First-principles data

(112̄0)-oriented CuUGe surface [P6̄m2], 6.1 Å film
functional: r2SCAN meta-GGA
magnetization M: 1.1 μB per atom

KHTeOF₄ [P2₁], neutral F monovacancy (site 3 of 4), 32-atom cell
functional: TM
net magnetic moment of the simulation cell (spin only): 1 Bohr magnetons
maximum site-projected spin moment: 0.374 Bohr magnetons

(1 0 1)-oriented AlNiNO surface [P4/nmm], 9.4 Å film
functional: DFT (PBEsol)
electron affinity (EA): 4.3 eV

CoMnBaP₂ [I4̄m2]
functional: SOGGA11
electronic density of states near the Fermi level (within about 0.4 eV): 0.727 states/eV per atom

CaAuAs [P63mc]
functional: DFT-LDA
calculated energy band gap: 0.0 eV

(1 1 0)-oriented IrV₂Ti surface [Ama2], 5.9 Å film
functional: DFT (PBEsol)
electronic density of states near the Fermi level (within about 0.2 eV): 1.343 states/eV per atom

PtTi₃O [I4/mcm]
functional: r2SCAN meta-GGA
a-axis lattice constant: 5.673 Å
unit-cell parameter c: 8.426 Å

AgPtY₂ [P4/mmm]
functional: r²SCAN+SOC
remark: doubtful
electronic density of states near the Fermi level (within about 0.2 eV): 0.613 states/eV per atom

(112̄0)-oriented Cu₂RhBa surface [R3m], 6.4 Å film
functional: r2SCAN meta-GGA
average distance from each atom to its closest neighbor: 2.532 Å
vertical distance between the film's topmost and bottommost nuclei: 5.050 Å
shortest interatomic distance: 2.418 Å

CaMnF6 [C2/m]
functional: PET-OMat-S (machine-learned potential)
bulk modulus: 21 GPa

(1 0 0)-oriented Zn₂Cd₃Se₂Te₃ surface [Imm2], 8.7 Å film
functional: r2SCAN meta-GGA
ionization energy: 5.5 eV

SrSiAs2 [I-42d], (110) surface, 12.6 Å film
functional: N12-SX
remark: doubtful: it includes the strain energy of another functional's geometry
specific surface energy: 0.5 J/m^2

Ga₄Ba₃Si₂ [C2/m], neutral Si interstitial, 27-atom cell, from the pure elements
functional: r²SCAN+SOC
remark: doubtful: it includes the strain energy of another functional's geometry
ΔEf: 1.4 eV

(1 0 0)-oriented Al₃Cu₄Ir₃ surface [P2/m], 11.3 Å film
functional: r²SCAN+SOC
electronic density of states near the Fermi level (within about 0.2 eV): 0.416 states/eV per atom

GaCs₃F₆ [R3̄]
functional: r2SCAN meta-GGA
remark: doubtful
hole eff. mass (directional harmonic avg.): 5.676 m_e

Ga2PSb [P1], neutral Ga interstitial, 24-atom cell, from the pure elements
functional: optPBE-vdW
remark: doubtful: it includes the strain energy of another functional's geometry
ΔEf: 2.3 eV

Y4SiSeS2 [P2/m], Lu substituting for Y (next to 3 S, 1 Se and 2 Si), 1 in 16
functional: r²SCAN+SOC
remark: doubtful: it includes the strain energy of another functional's geometry
energy of substitution: 0.3 eV

SrMg4Ga2 [Cmmm], (100) surface, 11.3 Å film
functional: HSE06 hybrid DFT
vacuum work function: 3.7 eV

NiPt₁₄V [P4/mmm], neutral H in an interstitial position, 32-atom cell
functional: r2SCAN meta-GGA
max. displacement of host atoms: 0.053 Å

NaO [P63/mmc], neutral Cu interstitial, 32-atom cell
functional: DD-r²SCANH
calculated gap between the highest occupied and lowest unoccupied levels: 3.704 eV
net magnetic moment of the simulation cell (spin only): 1 Bohr magnetons
maximum site-projected spin moment: 0.472 Bohr magnetons

Ca2Pd3Ag [P63/mmc], neutral Ag vacancy, 36-atom cell, from the pure elements
functional: HSE06 hybrid DFT
remark: doubtful: it includes the strain energy of another functional's geometry
ΔEf: 0.9 eV

(0 1 0)-oriented Mo₂WGe₆ surface [Immm], 16.4 Å film
functional: HSE06 hybrid DFT
electronic density of states near the Fermi level (within about 0.2 eV): 0.234 states/eV per atom

TiMn₂Se₄ [Cm]
functional: r²SCAN+rVV10
electronic density of states near the Fermi level (within about 0.2 eV): 0.272 states/eV per atom
spin polarization around the Fermi energy: 85.83 %
maximum site-projected spin moment: 4.428 Bohr magnetons

(1 0 0)-oriented Ga₅P₄Sb surface [I4̄], 13.2 Å film
functional: HSE06 hybrid DFT
calculated min. direct gap: 1.740 eV

Ga₅NAs₄ [Imm2], neutral As monovacancy (site 1 of 2), 30-atom cell, from the pure elements
functional: DFT (PBEsol)
ΔEf: 2.5 eV

SnAg₅Sc₆ [Immm]
functional: MACE-MPA-0 (machine-learned potential)
Hill shear modulus: 27.84 GPa
E_VRH: 73.47 GPa
ν (Hill average): 0.319
polycrystalline longitudinal sound velocity: 4.111 km/s
transverse elastic wave velocity in the polycrystal: 2.118 km/s
Debye temperature from elastic wave velocities: 257.2 K

Ni₃Cu₂Ge₂ [R3̄m], neutral C in an interstitial position, 28-atom cell
functional: DFT-LDA
electronic density of states near the Fermi level (within about 0.4 eV): 0.438 states/eV per atom

InGaWO6 [P-421m]
functional: PET-OMat-S (machine-learned potential)
Hill shear modulus: 82.62 GPa
E_VRH: 214.6 GPa
C11: 230.2 GPa
C12: 145.8 GPa
C13: 125.0 GPa
C33: 367.5 GPa

(1 1 0)-oriented InAgZr₂ surface [P4/mmm], 4.4 Å film
functional: DFT (PBEsol)
calculated energy band gap: 0.0 eV

Ga₃Zr₅, (101) thin film, about 7 Å thick, with In for the outermost Ga
functional: DFT (PBEsol)
average distance from each atom to its closest neighbor: 2.810 Å
thickness t measured between outermost atomic centres: 5.979 Å
distance from a substituent to the closest unsubstituted atom of the slab: 2.899 Å

HgMnTe₂ [R3̄m]
functional: DFT (PBEsol)
electronic density of states near the Fermi level (within about 0.2 eV): 0.468 states/eV per atom
mean carrier speed at the Fermi energy: 5.125 10⁵ m/s
spin polarization around the Fermi energy: 10.12 %
Hill shear modulus: 13.25 GPa
E_VRH: 35.52 GPa
C11: 63.28 GPa

Nb4CrN5 [I4/m], (100) surface, 10.3 Å film
functional: r2SCAN meta-GGA
remark: doubtful: the result may have an error that comes from the set-up or the analysis
maximum site-projected spin moment: 2.982 Bohr magnetons